First-principles data

oxygen vacancy with incorporated hydrogen near the interface between amorphous Al2O3 and the amorphous SiO2 beneath it, a-SiO2 side of interface 1, d = 1.7 Å | r²SCAN (remark: one site in one model; the passivant doesn't stay bonded at the defect; not checked against measurements) | binding energy (positive if bound) relative to interstitial H 4.3 Å into the amorphous SiO2 (Fermi level at the VBM of amorphous Al2O3) -0.16 eV